First-principles data

Compound, Space group, Theory, Powder SHG coefficient [pm/V], Largest second-harmonic generation d coefficient for all-parallel polarisations [pm/V], Miller's delta [pm/V]
FNa5Nd4O16Si4, "I-4, No. 82", r2SCAN, 0.25, 0.34, 0.031
FIrS, "P3m1, No. 156", r2SCAN, 39.0, 57.8, 0.088
MoS4Se2W2, "P-6m2, No. 187", r2SCAN, 14.1, 20.4, 0.014
barium calcium titanium nitride BaCaTi2N4, "P4mm, No. 99", r2SCAN, 18.0, 22.9, 0.062